{"formula": "Mg3Cd2HgTe6", "sg": "Cm", "case": "uniaxial [100] strain of +3%, laterally clamped", "xc": "DFT-LDA", "calculated smallest direct gap [eV]": 0.848}
{"formula": "Y4Ag4Se3STe4", "sg": "Pm", "case": "shear strain of +1.8% between the [001] and [010] directions", "xc": "vdW-DF2", "calculated smallest direct gap [eV]": 1.611}
{"formula": "BaCdPCl", "sg": "R3m", "case": "cell parameters taken from BaSrPCl", "xc": "HSE", "calculated smallest direct gap [eV]": 1.736}
{"formula": "In2Al3As3Sb2", "sg": "Imm2", "case": "biaxial ε∥ = +1.5%, (001) plane", "xc": "GGA-PBEsol", "calculated smallest direct gap [eV]": 0.321}
{"formula": "Al2Ga3As5", "sg": "Imm2", "xc": "GGA-PBEsol", "calculated smallest direct gap [eV]": 0.967, "expt.": "Al0.40Ga0.60As (alloy, F-43m): band gap 1.92 eV (film, 296 K, band-edge photoluminescence peak energy, composition by AES)"}
{"formula": "BaAgBi", "sg": "P63/mmc", "case": "biaxial ε∥ = +1.5%, (11-20) plane", "xc": "PBE0", "remark": "doubtful: the k-points may have missed a band edge, or a crossing of bands", "calculated smallest direct gap [eV]": 0.628}
{"formula": "bromotrifluoromethane", "sg": "Cmc21", "xc": "HSE06+D3", "calculated smallest direct gap [eV]": 6.663}
{"formula": "AgYF4", "sg": "P4/mmm", "case": "cell parameters taken from AgSbF4", "xc": "vdW-DF-C09", "calculated smallest direct gap [eV]": 2.649}
{"formula": "AgCd2InSe4", "sg": "I-42m", "xc": "HSE", "calculated smallest direct gap [eV]": 1.202}
{"formula": "Sb2Si3S9", "sg": "P63/m", "xc": "rev-vdW-DF2", "calculated smallest direct gap [eV]": 1.887}
{"formula": "Ca2AsN3", "sg": "Cmc21", "xc": "HSE", "calculated smallest direct gap [eV]": 4.051}
{"formula": "3R-indium monoselenide", "case": "biaxial ε∥ = -2.4%, (10-10) plane", "xc": "GW (G0W0 from r2SCAN)", "calculated smallest direct gap [eV]": 1.339, "expt.": "unstrained InSe (rhombohedral, R3m): smallest direct gap 1.35 eV"}
{"formula": "C8H6S2", "sg": "P21/c", "case": "+0.75% [001] uniaxial strain", "xc": "r2SCAN+D3(BJ)", "calculated smallest direct gap [eV]": 2.800}
{"formula": "KLuTe2", "sg": "R-3m", "xc": "HSE", "calculated smallest direct gap [eV]": 3.074}
{"formula": "Hf2Zr2S7Se", "sg": "P3m1", "case": "uniaxial [0001] strain of +2%, laterally clamped", "xc": "DFT-LDA", "calculated smallest direct gap [eV]": 0.930}
{"formula": "In3Ga3NP4As", "sg": "P1", "case": "biaxial ε∥ = +0.75%, (010) plane", "xc": "r2SCAN0", "calculated smallest direct gap [eV]": 1.804}
{"formula": "K2H4SnS2O10", "sg": "P-1", "xc": "r²SCAN", "calculated smallest direct gap [eV]": 3.975}
{"formula": "Hg3Zn3SSe5", "sg": "P3m1", "case": "+3.6% biaxial strain in the (0001) plane, other dimensions held", "xc": "HSE", "calculated smallest direct gap [eV]": 0.542}
{"formula": "C16H11BrO", "sg": "P21/c", "case": "under 3 GPa pressure", "xc": "TASK", "calculated smallest direct gap [eV]": 2.154}
{"formula": "InAl3P4", "sg": "Amm2", "case": "-1% biaxial strain in the (100) plane", "xc": "evGW0@PBEsol", "calculated smallest direct gap [eV]": 2.179}
{"formula": "C12H10Cl2ZnN2O4", "sg": "P-1", "xc": "DD-r2SCANH", "calculated smallest direct gap [eV]": 5.652}
{"formula": "Sr4ZnCdSi4O2S12", "sg": "P-4", "case": "+2% [100] uniaxial strain", "xc": "RS-DDH", "calculated smallest direct gap [eV]": 5.108}
{"formula": "C2N2S", "sg": "Cmce", "case": "on the lattice of C2N2Se", "xc": "DSH", "calculated smallest direct gap [eV]": 7.798}
{"formula": "LaHI2", "sg": "R3m", "xc": "rVV10+SOC", "calculated smallest direct gap [eV]": 2.700}